Cu1 Sc1 Se2 (R-3m)
functional: N12
computed band gap: 0.87 eV

Pb4 S3 Se1 Sn1 Te1 (Imm2)
functional: PET-OMat-S (machine-learned potential)
volume: 29.1 Å³/atom

B4 Cr1 (Immm), uniaxial strain ∥ [100]: -0.8%
functional: HSE
lowest optical phonon at the zone centre (negative if imaginary): 388.3 cm⁻¹

Br1 O4 Sb2 Tl1 (P4/mmm)
functional: HSE
volume: 16.2 Å³/atom